Simulation summary

Formula	System	Method	Remark	Log10 of the uptake rate on Mo(110) over that on SiOCH (250 °C)	Log10 of the uptake rate on Mo(110) over that on SiOCH (400 °C)	Log10 of the uptake rate on Mo(110) over that on SiOCH (550 °C)
uncovered Mo(110) compared with a SiOCH surrogate, methylated amorphous SiO<sub>2</sub> carrying 2.8 Si-bound CH<sub>3</sub> and 1.4 OH per nm²	initial uptake of MoCl5 after the inhibitor bis(dimethylamino)dimethylsilane (100 Pa; a full layer wherever it stays), precursor gas at 10 Pa	transition-state theory on rev-vdW-DF2//r²SCAN+rVV10 (no better than guessing on published processes)	this method missed its lab check on sticking probabilities; first steps on ideal surfaces, not a film's selectivity; one patch of a glass that a learned potential made; the slab may have a lower form; this approach missed its lab check on selectivity; uptake on Mo(110) is rough	19.6	16.3	14.2